Calculations on SiH3(NEt2) adsorbed on bare NiAl(110) (adsorbed as the whole molecule, 1.08 per square nanometre) with rev-vdW-DF2 yield a length of the shortest adsorbate-to-surface Si-Ni bond of 2.28 Å.
Calculations on a Ta-on-Hf substitution in monoclinic HfO2 (charge 0, spin 1/2, about C1 symmetry, nucleus: O with 1 Ta at 2.01 Å and 2 Hf at 2.07 to 2.13 Å, 2.01 Å from the atom with the most spin) with r2SCAN on HSE06 geometries (remark: in a test radical the isotropic part was over 25% off the all-electron value) yield an a_iso(¹⁷O) of 0.82 MHz and an anisotropic ¹⁷O hyperfine coupling constant b (A∥ = a + 2b) of -2.74 MHz.
With r2SCAN, we obtain for an O atom (bonded to 1 In and 3 Zn; 3.07 Å from the defect) at an O vacancy (charge 0; the missing O was bonded to 1 Ga and 2 Zn; nearest metals Ga at 1.6 Å, Zn at 1.7 Å, Zn at 2.1 Å, Zn at 2.9 Å and Ga at 3.0 Å) in low-density amorphous InGaZnO4 (5.24 g/cm³) (remark: not checked against measurements; a learned potential made the glass; includes a lasting rearrangement of the glass; with the core hole its sign may differ) an O 1s binding energy shift without final-state effects, relative to the O average in the defect-free film of -0.18 eV and an O 1s binding energy shift in the initial-state approximation, relative to the same atom without the defect of -0.10 eV.
Calculations on PdP3 (Im-3) (r2SCAN structure) with r2SCAN yield a G/A (ballistic) across (001) of 0.305 ×10¹⁵ S/m², a G/A (ballistic) across (110) of 0.304 ×10¹⁵ S/m² and a G/A (ballistic) across (111) of 0.306 ×10¹⁵ S/m².
Calculations on the reaction O-H* + MoCl5 → O-MoCl4* + HCl at a full inhibitor layer of bis(dimethylamino)dimethylsilane (bound by SiMe2(NMe2)2 + H* → SiC4H12N* + C2H7N; 2.1 per nm²), less one molecule per cell, on amorphous SiO2 with 4.1 OH/nm² (lateral cell area: 1.45 nm²) with optB88-vdW//r2SCAN+rVV10 (remark: not checked against measurements; one patch of a glass that a learned potential made; the reference layer relaxed to a lower form; the slab has a lower form) yield an apparent activation energy relative to the separated reactants of -0.06 eV, an activation energy from the adsorbed state of 0.79 eV, a ΔE‡ shift of the TS level by the inhibitor (inhibited − uninhibited, best site on each) of 0.56 eV, a reaction energy to the adsorbed products, relative to the separated reactants of -0.59 eV and an energy of the separated products relative to the separated reactants of -0.21 eV.
Calculations on the surface reaction MoO2Cl2(ads) + Al(ads) → MoO2Cl(ads) + AlCl(ads) on Mo(321) with r2SCAN+rVV10//rev-vdW-DF2 (remark: this method puts whole depositions too far uphill) yield a reaction energy with each species adsorbed separately of -0.17 eV.
Calculations on an O atom (bonded to 1 Ga and 2 Zn; 3.74 Å from the defect) at interstitial H (charge +1; as a hydroxyl; nearest metals Ga at 2.5 Å, Zn at 2.5 Å, Zn at 2.6 Å, Zn at 2.7 Å and In at 2.8 Å) in In-Ga-Zn oxide (amorphous, 1:1:4 metal atomic ratio) with LAK on r2SCAN geometries (remark: such values missed their lab check; a learned potential made the glass) yield a ¹⁷O quadrupole coupling constant (C_Q) of 4.73 MHz.
Calculations on the gas-phase dissociative electron attachment e⁻ + BEt2Cl → BEtCl⁻ + C2H5 with B2GP-PLYP-D3(BJ)//ωB97X-D3(BJ) (remark: not checked against measurements) yield a thermochemical reaction threshold ΔE(0 K) of 3.65 eV.
With harmonic transition-state theory on optB88-vdW//rev-vdW-DF2, we obtain for the reaction HI* → H* + I* on Al-terminated θ-CuAl2(001) precovered with 13.7 O per nm² (simulation cell of 1.46 nm² in the surface plane) (remark: the same calculation in rev-vdW-DF2 missed its lab check on clean surfaces' barriers; the surface itself rearranges; the layer rearranges into a lower form than its reference; the layer has a lower arrangement that the search missed; the barrier may be far too high, as the path may not begin at the reactant's lowest pose; the saddle has no imaginary mode on a rigid slab; counts from the reactant's rearranged layer; the top may be too high, as its layer is in a higher form than the reactant's; may include a further rebuilding of the surface; the saddle is mainly another motion than the bond's breaking) a lg(k_rev/s⁻¹) at 300 °C, site-normalised, unit coverages of -20.8.
Calculations on an O vacancy holding one H (charge 0; as H on metal; the missing O was bonded to 3 In and 1 Zn; nearest metals In at 1.8 Å, Zn at 2.1 Å, In at 2.2 Å, In at 2.4 Å and Ga at 3.3 Å) in In-Ga-Zn oxide (amorphous, 2:1:1 metal atomic ratio) with r2SCAN (remark: not checked against measurements; a learned potential made the glass; it may ionize in a larger cell; this form is never the stable one in HSE06) yield a standard deviation of the full EPR spectrum due to In, Ga and H hyperfine splittings of 257.2 mT, an overall ESR hyperfine broadening from In, Ga and H nuclei (standard deviation σ, single dominant nucleus excluded) of 163.7 mT and a spin participation ratio (as a fraction of a cell of about 170 atoms) of 0.056.
Calculations on Mo in an interstitial position in α-Al2O3 with HSE06 (remark: a lower state may be missing; the guest may have taken a host atom's site; this method missed its lab check on levels) yield a zero-phonon line (ZPL) for hole capture at q = +2 of 4.38 eV, a lattice relaxation energy for hole capture by the +2 charge state of 2.87 eV, a luminescence peak if a centre of charge +2 captures a hole radiatively of 1.52 eV and an emission bandwidth at 300 K for hole capture by a center of charge +2 of 1.05 eV.
Calculations on a pair of neutral Ge and In atoms in vacuum (collision: head-on, energy: CM frame, electronic state: lowest found) with scalar-relativistic r2SCAN (remark: not checked against measurements) yield a minimum approach distance at an energy of 1 eV of 1.954 Å, a minimum approach distance at an energy of 3 eV of 1.833 Å, a minimum approach distance at an energy of 10 eV of 1.622 Å, a minimum approach distance at an energy of 30 eV of 1.384 Å, a minimum approach distance at an energy of 100 eV of 1.118 Å and a minimum approach distance at an energy of 300 eV of 0.889 Å.